DFT results

CdLi2GeSe4 in I-42m, In atom occupying a Cd lattice site (In_Cd), 1 in every 5 substituted / WC (remark: doubtful: it includes the strain energy of another functional's geometry) / substitution energy: 0.35 eV